[r2SCAN-D4//ωB97X-D3(BJ)] gas-phase dissociation GaCpMe → GaCp + CH3 (remark: not checked against measurements): bond dissociation energy at 0 K = 0.27 eV
[PBE0-D3(BJ)//ωB97X-D3(BJ)] gas-phase dissociation SbH2(tBu) → SbH2 + tBu (remark: not checked against measurements): bond dissociation energy at 0 K = 1.94 eV
[B2GP-PLYP-D3(BJ)//ωB97X-D3(BJ)] removal of NCO from gaseous Si(NCO)₂ to leave Si(NCO) (remark: not checked against measurements): bond dissociation energy at 0 K = 4.83 eV
[r2SCAN-D4//ωB97X-D3(BJ)] gas-phase dissociation Ge(SMe)4 → Ge(SMe)3 + SMe (remark: not checked against measurements): bond dissociation energy at 0 K = 2.91 eV
[B2GP-PLYP-D3(BJ)//ωB97X-D3(BJ)] F₃NO → NF₃ + O (gas phase) (remark: not checked against measurements): bond dissociation energy at 0 K = 2.89 eV
[B2GP-PLYP-D3(BJ)//ωB97X-D3(BJ)] gas-phase dissociation c-C5F8 → C5F7 (SMILES F[C]1C(F)=C(F)C(F)(F)C1(F)F) + F, parent molecule: octafluorocyclopentene (remark: not checked against measurements): bond dissociation energy at 0 K = 4.48 eV
[PBE0-D3(BJ)//ωB97X-D3(BJ)] gas-phase dissociation GeF4(NHMe2) → GeF4 + HNMe2 (remark: not checked against measurements): bond dissociation energy at 0 K = 0.96 eV
[r2SCAN-D4//ωB97X-D3(BJ)] gas-phase dissociation AuMe(PMe3) → AuMe + PMe3 (remark: not checked against measurements): bond dissociation energy at 0 K = 2.08 eV
[PBE0-D3(BJ)//ωB97X-D3(BJ)] PH₂ → PH + H (gas phase) (remark: not checked against measurements): bond dissociation energy at 0 K = 3.20 eV
[ωB97M-V//ωB97X-D3(BJ)] AlF(OH) → Al(OH) + F (gas phase) (remark: not checked against measurements): bond dissociation energy at 0 K = 4.42 eV
[CCSD(T)//ωB97X-D3(BJ)] the gas-phase dissociation TeH(vinyl) → TeH + C2H3 (remark: not checked against measurements): bond dissociation energy at 0 K = 2.56 eV
[PBE0-D3(BJ)//ωB97X-D3(BJ)] the gas-phase dissociation Si(NH2)(OMe) → Si(NH2) + OCH3 (remark: not checked against measurements): bond dissociation energy at 0 K = 4.35 eV
[r2SCAN-D4//ωB97X-D3(BJ)] gas-phase dissociation RuCpH → RuCp + H (remark: not checked against measurements): bond dissociation energy at 0 K = 3.25 eV
[ωB97M-V//ωB97X-D3(BJ)] the gas-phase dissociation TiCl3(OPh) → TiCl3 + OPh (remark: not checked against measurements): bond dissociation energy at 0 K = 3.04 eV
[PBE0-D3(BJ)//ωB97X-D3(BJ)] the gas-phase dissociation GaCl2(OPh) → GaCl2 + OPh (remark: not checked against measurements): bond dissociation energy at 0 K = 2.75 eV
[PBE0-D3(BJ)//ωB97X-D3(BJ)] removal of OH from gaseous FeO(OH) to leave FeO (remark: not checked against measurements; the double hybrid and the other functionals disagree; a ground state's spin is unsure): bond dissociation energy at 0 K = 3.75 eV